Simulation summary

formula, space group, case, theory, remark, result
zincblende CdTe, F-43m, "As_Te–Cl_Te center, energetically preferred configuration in each charge state", DD-r2SCAN, not checked against measurements, lowest eigenvalue of the elastic dipole tensor in charge state 0 (positive for lattice expansion) -4.8 eV; middle principal value of the elastic dipole tensor P_ij at q = 0 (positive = expands the crystal) -4.7 eV; largest principal value of the elastic dipole tensor in charge state 0 (positive for lattice expansion) -2.5 eV
HfSiO4, I41/amd, "P on Si's site next to Y on Hf's site, in its lowest form at each charge", DD-r2SCAN, the supercell may bias an open shell's anisotropy; not checked against measurements, "minimum eigenvalue of the elastic dipole tensor P(q = +1), electron chemical potential at the VBM (positive for a defect that expands the host) 6.7 eV; second-largest principal value of the elastic dipole tensor P_ij at q = +1 with the Fermi level at the valence band edge (positive sign for expansion) 11.3 eV; largest principal value of the elastic dipole tensor in charge state +1 with the Fermi level at the VBM (positive for lattice expansion) 17.1 eV"
α-Al2O3, R-3c, "In on Al's site, in its lowest form at each charge", r2SCAN, not checked against measurements, lowest eigenvalue of the elastic dipole tensor in charge state 0 (positive for lattice expansion) 13.8 eV; middle principal value of the elastic dipole tensor P_ij at q = 0 (positive = expands the crystal) 17.8 eV; largest principal value of the elastic dipole tensor in charge state 0 (positive for lattice expansion) 17.8 eV
osbornite (TiN), -, "Mn_Ti–Va_Ti center, in the energetically most favorable arrangement on its migration route", r2SCAN, a rival form or path lies close; not checked against measurements, "algebraically smallest eigenvalue of P_ij, the elastic dipole tensor (positive if the crystal expands) -6.0 eV; P_2, elastic dipole tensor eigenvalue with P_1 ≤ P_2 ≤ P_3 (positive for expansion) -3.1 eV; elastic dipole tensor, max. principal value (> 0 for expansion) -3.1 eV"
periclase (MgO), -, "Ga_Mg–N_O center, energetically preferred configuration in each charge state", DD-r2SCAN, the supercell may bias an open shell's anisotropy; not checked against measurements, "minimum eigenvalue of the elastic dipole tensor P(q = +1), electron chemical potential at the VBM (positive for a defect that expands the host) -0.5 eV; second-largest principal value of the elastic dipole tensor P_ij at q = +1 with the Fermi level at the valence band edge (positive sign for expansion) 1.4 eV; largest principal value of the elastic dipole tensor in charge state +1 with the Fermi level at the VBM (positive for lattice expansion) 6.1 eV"
sinoite (Si2N2O), -, "N_O–N_O center, energetically preferred configuration in each charge state", r2SCAN, not checked against measurements, "minimum eigenvalue of the elastic dipole tensor P(q = +2), electron chemical potential at the VBM (positive for a defect that expands the host) 0.8 eV; second-largest principal value of the elastic dipole tensor P_ij at q = +2 with the Fermi level at the valence band edge (positive sign for expansion) 2.5 eV; largest principal value of the elastic dipole tensor in charge state +2 with the Fermi level at the VBM (positive for lattice expansion) 15.3 eV"
CaF2 (calcium fluoride), Fm-3m, "Va_Ca–F_i center, energetically preferred configuration in each charge state", DD-r2SCAN, the supercell may bias an open shell's anisotropy; not checked against measurements, lowest eigenvalue of the elastic dipole tensor in charge state 0 (positive for lattice expansion) 3.0 eV; middle principal value of the elastic dipole tensor P_ij at q = 0 (positive = expands the crystal) 7.8 eV; largest principal value of the elastic dipole tensor in charge state 0 (positive for lattice expansion) 8.8 eV
HfZrO4 (hafnium zirconium oxide), Pc, "Ta_Hf–Va_O center, ordered phase of the alloy, minimum-energy defect configuration at each q", HSE06, not checked against measurements, "minimum eigenvalue of the elastic dipole tensor P(q = +1), electron chemical potential at the VBM (positive for a defect that expands the host) -10.6 eV; second-largest principal value of the elastic dipole tensor P_ij at q = +1 with the Fermi level at the valence band edge (positive sign for expansion) -8.6 eV; largest principal value of the elastic dipole tensor in charge state +1 with the Fermi level at the VBM (positive for lattice expansion) -2.7 eV"
β-Ga2O3, C2/m, "Cl_O–Zn_Ga center, energetically preferred configuration in each charge state", HSEsol, the supercell may bias an open shell's anisotropy; not checked against measurements, "minimum eigenvalue of the elastic dipole tensor P(q = +1), electron chemical potential at the VBM (positive for a defect that expands the host) 12.6 eV; second-largest principal value of the elastic dipole tensor P_ij at q = +1 with the Fermi level at the valence band edge (positive sign for expansion) 15.6 eV; largest principal value of the elastic dipole tensor in charge state +1 with the Fermi level at the VBM (positive for lattice expansion) 16.6 eV"
2H-AlN, -, "C_N–S_N center, energetically preferred configuration in each charge state", DD-r2SCAN, not checked against measurements, "minimum eigenvalue of the elastic dipole tensor P(q = +1), electron chemical potential at the VBM (positive for a defect that expands the host) 16.8 eV; second-largest principal value of the elastic dipole tensor P_ij at q = +1 with the Fermi level at the valence band edge (positive sign for expansion) 20.9 eV; largest principal value of the elastic dipole tensor in charge state +1 with the Fermi level at the VBM (positive for lattice expansion) 25.8 eV"
diamond cubic Si, Fd-3m, "Pt on Si's site next to S on Si's site, in its lowest form at each charge", r2SCAN, -, "minimum eigenvalue of the elastic dipole tensor P(q = +2), electron chemical potential at the VBM (positive for a defect that expands the host) -7.8 eV; second-largest principal value of the elastic dipole tensor P_ij at q = +2 with the Fermi level at the valence band edge (positive sign for expansion) -7.8 eV; largest principal value of the elastic dipole tensor in charge state +2 with the Fermi level at the VBM (positive for lattice expansion) 9.9 eV"
wurtzite GaN, -, "Li_Ga–Mg_Ga center, energetically preferred configuration in each charge state", r2SCAN, the pair may not be bound; not checked against measurements, "minimum eigenvalue of the elastic dipole tensor P(q = -3), electron chemical potential at the VBM (positive for a defect that expands the host) 4.7 eV; second-largest principal value of the elastic dipole tensor P_ij at q = -3 with the Fermi level at the valence band edge (positive sign for expansion) 5.1 eV; largest principal value of the elastic dipole tensor in charge state -3 with the Fermi level at the VBM (positive for lattice expansion) 10.1 eV"
cubic In2O3, -, "Hf_In–Zn_In center, energetically preferred configuration in each charge state", HSE06, not checked against measurements, lowest eigenvalue of the elastic dipole tensor in charge state 0 (positive for lattice expansion) -6.4 eV; middle principal value of the elastic dipole tensor P_ij at q = 0 (positive = expands the crystal) -5.0 eV; largest principal value of the elastic dipole tensor in charge state 0 (positive for lattice expansion) -4.8 eV
diamond-cubic Ge, -, "S_Ge–O_i center, energetically preferred configuration in each charge state", HSE06, -, lowest eigenvalue of the elastic dipole tensor in charge state 0 (positive for lattice expansion) -1.6 eV; middle principal value of the elastic dipole tensor P_ij at q = 0 (positive = expands the crystal) 6.3 eV; largest principal value of the elastic dipole tensor in charge state 0 (positive for lattice expansion) 15.9 eV
cuprite (Cu2O), -, "Na_Cu–Va_Cu center, energetically preferred configuration in each charge state", DD-r2SCAN, not checked against measurements, "minimum eigenvalue of the elastic dipole tensor P(q = -1), electron chemical potential at the VBM (positive for a defect that expands the host) -8.3 eV; second-largest principal value of the elastic dipole tensor P_ij at q = -1 with the Fermi level at the valence band edge (positive sign for expansion) -5.1 eV; largest principal value of the elastic dipole tensor in charge state -1 with the Fermi level at the VBM (positive for lattice expansion) -4.4 eV"
rhombohedral perovskite LaAlO3, -, "Mg_Al–Va_Al center, energetically preferred configuration in each charge state", HSE06, "rough, as the host's stress is far from linear; the pair may not be bound; not checked against measurements", "minimum eigenvalue of the elastic dipole tensor P(q = -4), electron chemical potential at the VBM (positive for a defect that expands the host) 20.5 eV; second-largest principal value of the elastic dipole tensor P_ij at q = -4 with the Fermi level at the valence band edge (positive sign for expansion) 23.7 eV; largest principal value of the elastic dipole tensor in charge state -4 with the Fermi level at the VBM (positive for lattice expansion) 24.4 eV"
4H-SiC, P63mc, "Mg on Si's site next to interstitial F, in its lowest form at each charge", DD-r2SCAN, not checked against measurements, lowest eigenvalue of the elastic dipole tensor in charge state 0 (positive for lattice expansion) 17.2 eV; middle principal value of the elastic dipole tensor P_ij at q = 0 (positive = expands the crystal) 21.1 eV; largest principal value of the elastic dipole tensor in charge state 0 (positive for lattice expansion) 28.6 eV
ZrSiO4, I41/amd, "Al on Si's site next to F on O's site, in its lowest form at each charge", HSEsol, the supercell may bias an open shell's anisotropy; not checked against measurements, "minimum eigenvalue of the elastic dipole tensor P(q = +1), electron chemical potential at the VBM (positive for a defect that expands the host) 4.7 eV; second-largest principal value of the elastic dipole tensor P_ij at q = +1 with the Fermi level at the valence band edge (positive sign for expansion) 6.0 eV; largest principal value of the elastic dipole tensor in charge state +1 with the Fermi level at the VBM (positive for lattice expansion) 12.7 eV"
CuAu-I ordered InGaAs2, -, "S_As–Va_In center, ordered phase of the alloy, minimum-energy defect configuration at each q", DD-r2SCAN, not checked against measurements, "minimum eigenvalue of the elastic dipole tensor P(q = -2), electron chemical potential at the VBM (positive for a defect that expands the host) -13.8 eV; second-largest principal value of the elastic dipole tensor P_ij at q = -2 with the Fermi level at the valence band edge (positive sign for expansion) -13.5 eV; largest principal value of the elastic dipole tensor in charge state -2 with the Fermi level at the VBM (positive for lattice expansion) -5.5 eV"
monoclinic HfO2, P2_1/c, "Mg_Hf–W_Hf center, energetically preferred configuration in each charge state", DD-r2SCAN, the supercell may bias an open shell's anisotropy; not checked against measurements, "minimum eigenvalue of the elastic dipole tensor P(q = -2), electron chemical potential at the VBM (positive for a defect that expands the host) -7.6 eV; second-largest principal value of the elastic dipole tensor P_ij at q = -2 with the Fermi level at the valence band edge (positive sign for expansion) -2.3 eV; largest principal value of the elastic dipole tensor in charge state -2 with the Fermi level at the VBM (positive for lattice expansion) 5.0 eV"
monoclinic ZrO2, -, "La_Zr–Va_O center, energetically preferred configuration in each charge state", HSE06, not checked against measurements, "minimum eigenvalue of the elastic dipole tensor P(q = -1), electron chemical potential at the VBM (positive for a defect that expands the host) 4.7 eV; second-largest principal value of the elastic dipole tensor P_ij at q = -1 with the Fermi level at the valence band edge (positive sign for expansion) 13.4 eV; largest principal value of the elastic dipole tensor in charge state -1 with the Fermi level at the VBM (positive for lattice expansion) 19.9 eV"
α-quartz SiO2, -, "C_Si–N_O center, energetically preferred configuration in each charge state", r2SCAN, the supercell may bias an open shell's anisotropy; not checked against measurements, lowest eigenvalue of the elastic dipole tensor in charge state 0 (positive for lattice expansion) -8.2 eV; middle principal value of the elastic dipole tensor P_ij at q = 0 (positive = expands the crystal) -7.0 eV; largest principal value of the elastic dipole tensor in charge state 0 (positive for lattice expansion) -2.4 eV
rutile GeO2, P42/mnm, "interstitial Ta, in the lowest form on its migration path", r2SCAN, a rival form or path lies close; not checked against measurements, "minimum eigenvalue of the elastic dipole tensor P(q = +3), electron chemical potential at the VBM (positive for a defect that expands the host) 41.5 eV; second-largest principal value of the elastic dipole tensor P_ij at q = +3 with the Fermi level at the valence band edge (positive sign for expansion) 53.5 eV; largest principal value of the elastic dipole tensor in charge state +3 with the Fermi level at the VBM (positive for lattice expansion) 56.4 eV"
wurtzite BeO, -, "Ru_i center, in the energetically most favorable arrangement on its migration route", r2SCAN, a rival form or path lies close; the supercell may bias an open shell's anisotropy; not checked against measurements, "minimum eigenvalue of the elastic dipole tensor P(q = +1), electron chemical potential at the VBM (positive for a defect that expands the host) 19.9 eV; second-largest principal value of the elastic dipole tensor P_ij at q = +1 with the Fermi level at the valence band edge (positive sign for expansion) 25.8 eV; largest principal value of the elastic dipole tensor in charge state +1 with the Fermi level at the VBM (positive for lattice expansion) 49.6 eV"